Calculated properties

ST12 germanium (001) surface, H-capped slab of thickness 9.0 Å by GGA-PBE -> ionization potential (IP) 5.14 eV
C15 ZrV$_{2}$ (#227), substitutional Sc impurity at the Zr site, 1 of 8 replaced by r²SCAN (remark: doubtful) -> DOS within ~0.4 eV of E$_{F}$ 1.797 states/eV per atom